compound, space group, case, theory, result
rutile germanium oxide, P4₂/mnm, under +1.8% shear between [001] and [100], DFT-r2SCAN, average nearest-neighbor distance 1.868 angstrom; shortest O nearest-neighbour distance 1.868 angstrom; distance from O to its farthest first-shell neighbor 1.908 angstrom
Hg₄SSe₂Te, P3m1, lattice fixed to that of Cd₄SSe₂Te, DFT-r2SCAN, average nearest-neighbor distance 2.641 angstrom; average of the 4 shortest interatomic distances from the Hg site 2.678 angstrom
ordered In₀.₄Al₀.₆N, R3̄m, "+2% strain along [112̄0], no Poisson relaxation", DFT-r2SCAN, average nearest-neighbor distance 2.110 angstrom; shortest In nearest-neighbour distance 2.287 angstrom; distance from In to its farthest first-shell neighbor 2.289 angstrom
ScPt2Al3, P6/mmm, on the lattice of YPt2Al3, DFT-r2SCAN, average nearest-neighbor distance 2.687 angstrom; average of the 18 shortest interatomic distances from the Sc site 3.304 angstrom
GaSi₅, P6̄m2, lattice fixed to that of GaAl₅, DFT-r2SCAN, average nearest-neighbor distance 2.746 angstrom; average of the 12 shortest interatomic distances from the Si site 2.821 angstrom
IrNaS₂, R3̄m, lattice fixed to that of AgIrS₂, DFT-r2SCAN, average nearest-neighbor distance 2.369 angstrom; average of the 2 shortest interatomic distances from the Na site 2.425 angstrom
wurtzite cadmium(II) selenide, -, "(101̄0)-plane biaxial strain: +1%, cell clamped out of plane", DFT-r2SCAN, average nearest-neighbor distance 2.670 angstrom; shortest Cd nearest-neighbour distance 2.670 angstrom; distance from Cd to its farthest first-shell neighbor 2.680 angstrom
ordered SnS₀.₅Se₀.₅, R3̄m, lattice fixed to that of Pb₂SSe, DFT-r2SCAN, average nearest-neighbor distance 3.019 angstrom; average of the 6 shortest interatomic distances from the Sn site 3.038 angstrom
InGeS3, C2/m, "-3% biaxial strain in the (001) plane, other dimensions held", r2SCAN+D3(BJ), average nearest-neighbor distance 2.293 angstrom; shortest S nearest-neighbour distance 2.210 angstrom; distance from S to its farthest first-shell neighbor 2.235 angstrom
In₄Co, Ccce, lattice fixed to that of CoSn₄, DFT-PBEsol, average nearest-neighbor distance 2.634 angstrom; average of the 9 shortest interatomic distances from the In site 3.022 angstrom
GaB₂N₂P, I4̄m2, lattice fixed to that of AlB₂N₂P, DFT-r2SCAN, average nearest-neighbor distance 1.765 angstrom; average of the 4 shortest interatomic distances from the Ga site 1.901 angstrom
chalcopyrite silver aluminum diselenide, -, "+2% strain along [001], no Poisson relaxation", DFT-r2SCAN, average nearest-neighbor distance 2.478 angstrom; shortest Ag nearest-neighbour distance 2.681 angstrom; distance from Ag to its farthest first-shell neighbor 2.681 angstrom
ZnCuBa₂Ge₂, P6̄m2, lattice fixed to that of Ba₂CuZnSn₂, DFT-r2SCAN, average nearest-neighbor distance 2.970 angstrom; average of the 3 shortest interatomic distances from the Ge site 2.654 angstrom
Zn₃HgMg₂Se₆, P3m1, lattice fixed to that of Mg₂HgZn₃S₆, DFT-r2SCAN, average nearest-neighbor distance 2.385 angstrom; average of the 4 shortest interatomic distances from the Se site 2.415 angstrom
Pt₃SrSi₂, P6/mmm, lattice fixed to that of SrPt₃Ga₂, DFT-r2SCAN, average nearest-neighbor distance 2.686 angstrom; average of the 6 shortest interatomic distances from the Si site 2.569 angstrom
AgCuZr, I4mm, lattice fixed to that of ZrPdAg, DFT-r2SCAN, average nearest-neighbor distance 2.803 angstrom; average of the 10 shortest interatomic distances from the Cu site 2.874 angstrom
Zn₂LiNaAg₂Se₄, C222, lattice fixed to that of K₂NaLiZn₂Se₄, DFT-HSE06, average nearest-neighbor distance 2.489 angstrom; average of the 20 shortest interatomic distances from the Ag site 4.037 angstrom
Cd₃La₂Ca, P4/mmm, lattice fixed to that of CaLa₂Zn₃, DFT-r2SCAN, average nearest-neighbor distance 3.205 angstrom; average of the 8 shortest interatomic distances from the Cd site 3.230 angstrom
CoPdO2, R-3m, on the lattice of RhPdO2, DFT-r2SCAN, average nearest-neighbor distance 2.011 angstrom; average of the 6 shortest interatomic distances from the Co site 1.989 angstrom
Ni₂Si (dinickel silicide), Fm3̄m, lattice fixed to that of Ir₂Si, DFT-r2SCAN, average nearest-neighbor distance 2.433 angstrom; average of the 4 shortest interatomic distances from the Ni site 2.433 angstrom
RbTlSe, F4̄3m, lattice fixed to that of CsRbSe, DFT-HSE06, average nearest-neighbor distance 3.584 angstrom; average of the 4 shortest interatomic distances from the Tl site 3.584 angstrom
Sn₃TaS₅Se₃, Pm, lattice fixed to that of VSn₃S₅Se₃, rVV10, average nearest-neighbor distance 2.577 angstrom; average of the 6 shortest interatomic distances from the Ta site 2.568 angstrom
ilmenite LN, -, under +3% shear between [11̄00] and [112̄0], DFT-HSE06, average nearest-neighbor distance 1.923 angstrom; shortest Nb nearest-neighbour distance 1.868 angstrom; distance from Nb to its farthest first-shell neighbor 2.135 angstrom
BeMgAsH, P3m1, lattice fixed to that of MgBePH, DFT-r2SCAN, average nearest-neighbor distance 1.789 angstrom; average of the 3 shortest interatomic distances from the As site 2.168 angstrom
Hf2VS3Te3, P3m1, on the lattice of Hf2NbS3Te3, rVV10, average nearest-neighbor distance 2.669 angstrom; average of the 3 shortest interatomic distances from the V site 2.396 angstrom
ordered GaAs₀.₈₇₅Sb₀.₁₂₅, P4̄m2, lattice fixed to that of In₈As₇Sb, DFT-r2SCAN, average nearest-neighbor distance 2.646 angstrom; average of the 4 shortest interatomic distances from the Ga site 2.671 angstrom
LaInO₃ (lanthanum indium oxide), P6₃/mmc, "(0001)-plane biaxial strain: +2.4%, cell clamped out of plane", DFT-HSE06, average nearest-neighbor distance 2.196 angstrom; shortest In nearest-neighbour distance 2.083 angstrom; distance from In to its farthest first-shell neighbor 2.260 angstrom
In₂Au₃Sc₂, R3̄m, lattice fixed to that of Sc₂Rh₃In₂, DFT-r2SCAN, average nearest-neighbor distance 2.701 angstrom; average Au-site bond length (first coordination sphere) 2.888 angstrom
LiB, P63/mmc, on the lattice of IrB, DFT-r2SCAN, average nearest-neighbor distance 2.118 angstrom; average of the 6 shortest interatomic distances from the Li site 2.240 angstrom
Al₄Ti₅La, P4/mmm, lattice fixed to that of LaSc₅Al₄, DFT-PBEsol, average nearest-neighbor distance 2.903 angstrom; average Ti-site bond length (first coordination sphere) 2.857 angstrom
GaInSc₂N₄, P3m1, "+1.6% strain along [0001], no Poisson relaxation", DFT-r2SCAN, average nearest-neighbor distance 2.065 angstrom; shortest In nearest-neighbour distance 2.141 angstrom; distance from In to its farthest first-shell neighbor 2.220 angstrom
MgBa₂Se₂I₂, I4/mmm, lattice fixed to that of Ba₂MgS₂I₂, DFT-r2SCAN, average nearest-neighbor distance 2.942 angstrom; average of the 2 shortest interatomic distances from the Se site 2.506 angstrom